Computed values

Crystal, Symmetry, System, Functional, Remark, Result
"CoCl2 + SiHCl3 → Co(SiCl3)Cl + HCl (silylation, gas phase)", -, -, PW6B95-D3(BJ)//ωB97X-D3(BJ), not checked against measurements; a ground state's spin is unsure, heat of reaction ΔH at 298 K 132.1 kJ/mol
Zr-doped 2H-MoS2 (P63/mmc) with 2% of Mo sites substituted (3.7×10²⁰ cm⁻³), -, "bulk layered crystal, charge-neutral dopants in a periodic supercell, lattice of the undoped host from r2SCAN+rVV10, local symmetry -6m2", r2SCAN+rVV10, not checked against measurements, average distance from Zr to its nearest neighbors 2.511 Å; Zr off-center displacement 0.00 Å; mean NN distance dNN of the replaced atom (undoped host) 2.405 Å
reaction Ir(hfac)(CO)2* → Ir(hfac)(CO)* + CO* on Ir(211) precovered with 7.7 NH per nm², -, "1.82 nm² cell, hfac: hexafluoroacetylacetonate", RPBE//rev-vdW-DF2, "an adsorbed state may be short-lived; it may split as it lands; the reactant is unbound in this method, so this means little; the top lies below the separated reactants or products", activation barrier relative to the adsorbed reactant -0.21 eV
diamond cubic Si, Fd-3m, "Ga on Si's site next to In on Si's site, net spin 0 μB at charge 0 and 1 μB at charge -1", DD-r2SCAN, "such barriers missed their lab check, and real ones can be far lower", "Marcus-theory energy barrier to electron capture, initial charge 0 0.17 eV; Marcus activation energy for hole capture by the defect in charge state -1 0.19 eV"
polar orthorhombic (Pca21) ZrO2 with Lu on 6.25% of the cation sites and compensating vacancies on 1.56% of the O sites, -, "(111) film at -2% biaxial strain, one quasi-random Zr30Lu2O63 cell, uniform polarization reversal with the polar and spacer layers swapping roles", r2SCAN+rVV10, -, VTS per cation 33.57 Å^3; calculated energy band gap (at the transition state) 4.02 eV
zinc-blende GaAs, F-43m, "Pt on Ga's site, charge 0, spin 3/2, about Td symmetry, nucleus: Pt with 4 As at 2.44 Å, part of the defect and with the most spin", PBEsol on HSE06 geometries, "transition-metal guests' couplings missed their lab check; the ground state is unsure; the orbital term is left out, and may be large", ¹⁹⁵Pt dipolar hyperfine constant A_dip (A∥ = A_iso + 2A_dip) 0.00 MHz
theta-Al2O3, -, "complex formed by Al-site Mg and O-site N, lowest-energy configuration for each charge state", r2SCAN meta-GGA, its two charges lie on unlike sites or axes; not checked against measurements, "(+/0) charge transition level above the VBM 0.63 eV; pressure coefficient of the (+1/0) transition level relative to the valence band maximum 0 meV/GPa; pressure coefficient of the (+1/0) transition level relative to the conduction band, as depth below the CBM 45 meV/GPa"
bare Co(0001), -, "ordered monolayer of the amine C10H6F17N (R-NH2 → RNH2*, R = 1H,1H,2H,2H-perfluorodecyl), 3.81 molecules per nm², 2 per cell", rev-vdW-DF2, not checked against measurements; uncertain by about 0.2 μB, m_spin(coated FM slab) − m_spin(uncoated FM slab) -0.4 μB per molecule